Computed values

When rhenium diffusion along the coincidence-site-lattice interface between rhodium (111) and titanium-terminated TiN(111) (16:13 coincidence cell, rotation angle 13.9°, TiN strained by -0.4% and -0.4%) is calculated with GGA-PBEsol (remark: the same calculation in r2SCAN missed its lab check; an idealized interface; metastable, as the host can rebuild around the defect; not relaxed in its magnetic state), the energy of the pair of substitutional Re and a vacancy on Rh sites above the most stable state of Re there is 1.47 eV. When bulk diffusion of Re in fcc Rh is calculated with r²SCAN (remark: this method missed its lab check; not relaxed in its magnetic state), the energy of the pair of substitutional Re and a vacancy on Rh sites above the most stable state of Re there is 1.76 eV.